Calculated properties

## rock-salt TaC, Ta-site Zn
RPBE results
remark: not checked against measurements
V_rel: -0.1 Å³
dE_f/dε for biaxial strain in the (001) plane, tension positive: 3 meV/%
strain derivative of the defect formation energy under uniaxial tension along [100]: 1 meV/%

## near-interfacial V_O defect with one F atom added, a-HfO2 on a-Al2O3, 0.1 Å from interface 1 on the amorphous Al2O3 side
r²SCAN results
remark: one site in one model; the defect moves or rebonds away from this site; a lower structure may be missing; includes a wider rearrangement of the stack; not checked against measurements
passivation reaction energy at the midgap Fermi level of amorphous HfO2, chemical potential set by F2 molecules (negative if exothermic): -3.76 eV
passivation reaction energy with HF as source and 1/2 H2 as by-product, EF at mid-gap of amorphous HfO2 (negative if exothermic): -0.94 eV